{"formula": "CH₃NH₂(ads) → CH₂NH₂(ads) + H(ads) on the Mo(111) surface", "xc": "RPBE//rev-vdW-DF2", "remark": "not checked against measurements", "surface reaction energy ΔE, each adsorbate in its own cell [eV]": 0.02}
{"formula": "CH₃C(C)C(CH₂)(CH₃)O* + O* → CH₃C(C)C(CH)(CH₃)O* + OH* on Ru(0001)", "xc": "RPBE//rev-vdW-DF2", "remark": "not checked against measurements", "surface reaction energy ΔE, each adsorbate in its own cell [eV]": 0.61}
{"formula": "amorphous Si₃N₄ with 4.3×10¹⁴ cm⁻² NH₂ and 4.3×10¹⁴ cm⁻² NH", "case": "reaction N-H* + Ru(EtCp)(dmpd) → N-Ru(EtCp)* + Hdmpd (Ru(EtCp)(dmpd) = (2,4-dimethylpentadienyl)(ethylcyclopentadienyl)ruthenium) at a full inhibitor layer of acetic acid (bound by AcOH + NH2* → C2H3O2* + NH3; 4.3 per nm²), less one molecule per cell,, 1.16 nm² supercell", "xc": "rev-vdW-DF2//r²SCAN+rVV10", "remark": "not checked against measurements; its edge-sharing tetrahedra may be unusually reactive; one patch of a glass that a learned potential made; the slab has a lower form", "ΔEr for forming the adsorbed products from the non-interacting reactants [eV]": 1.28, "ΔEr for non-interacting reactants going to non-interacting products [eV]": 1.81}
{"formula": "N₂H₄* dissociation to 2 NH₂* on the Rh(111) surface covered with 3.0 CH₂CHCH₂ per nm²", "case": "surface cell area 1.01 nm²", "xc": "RPBE//rev-vdW-DF2", "remark": "not checked against measurements", "surface reaction energy ΔE, each adsorbate in its own cell [eV]": -1.05}
{"formula": "AlH(CH₃)₂Br(ads) → Al(CH₃)₂Br(ads) + H(ads) on Al-terminated Al₃Ti(110)", "xc": "r²SCAN+rVV10//rev-vdW-DF2", "remark": "this method puts whole depositions too far uphill; an adsorbate has partly split", "surface reaction energy ΔE, each adsorbate in its own cell [eV]": 0.20}
{"formula": "amorphous HfO₂ with 6.7 OH per 100 Å² of surface", "case": "reaction OH* + Hhfac → hfac* + H2O (Hhfac = hexafluoroacetylacetone (enol)), 1.19 nm² supercell", "xc": "r²SCAN+rVV10", "remark": "not checked against measurements; one patch of a glass that a learned potential made", "net reaction energy with reactants and products at infinite separation and the surface annealed [eV]": -0.95}
{"formula": "amorphous SiO₂ with 4.1 OH per 100 Å² of surface", "case": "reaction O-H* + Ru(EtCp)2 → O-Ru(EtCp)* + EtCpH (Ru(EtCp)2 = bis(ethylcyclopentadienyl)ruthenium) at a full inhibitor layer of CF3COOH (bound by CF3COOH + OH* → C2O2F3* + H2O; 3.4 per nm²), 1.45 nm² supercell", "xc": "rev-vdW-DF2//r²SCAN+rVV10", "remark": "not checked against measurements; one patch of a glass that a learned potential made; the separated products may be too high; the slab has a lower form", "ΔEr for non-interacting reactants going to non-interacting products [eV]": 2.36}
{"formula": "NH₂N(ads) → NHN(ads) + H(ads) on the W(110) surface", "xc": "rev-vdW-DF2", "remark": "not checked against measurements", "surface reaction energy ΔE, each adsorbate in its own cell [eV]": -0.64}
{"formula": "the reaction Al(CH3CH(CH2)CH3)F2* → Al(CH3CH(CH2)CH3)F* + F* on Al/Ni-terminated NiAl(110)", "xc": "RPBE//rev-vdW-DF2", "remark": "this method puts whole depositions too far uphill", "surface reaction energy ΔE, each adsorbate in its own cell [eV]": 0.63}
{"formula": "amorphous Al₂O₃ with 7.2 OH per 100 Å² of surface", "case": "reaction [C5H7O2]* + Mo(NtBu)2(NMe2)2 → NMe2* + [C5H7O2]Mo(NtBu)2(NMe2)* (Mo(NtBu)2(NMe2)2 = bis(tert-butylimido)bis(dimethylamido)molybdenum) at a full inhibitor layer of acetylacetone (enol) (bound by Hacac + OH* → C5H7O2* + H2O; 3.6 per nm²), less one molecule per cell,, 1.11 nm² supercell", "xc": "optB88-vdW//r²SCAN+rVV10", "remark": "not checked against measurements; one patch of a glass that a learned potential made; the slab has a lower form", "ΔEr for forming the adsorbed products from the non-interacting reactants [eV]": 0.18}
{"formula": "reaction Ir(EtCp)(cod)* → Ir(cod)* + (EtCp)* on Ir(111)", "case": "cod: 1,5-cyclooctadiene", "xc": "optB88-vdW//rev-vdW-DF2", "remark": "this method puts whole depositions too far uphill", "surface reaction energy ΔE, each adsorbate in its own cell [eV]": -2.70}
{"formula": "the reaction CH3C(CH2)NH2* → CH3C(CH2)NH* + H* on Cu(111)", "xc": "RPBE//rev-vdW-DF2", "remark": "not checked against measurements", "surface reaction energy ΔE, each adsorbate in its own cell [eV]": 0.52}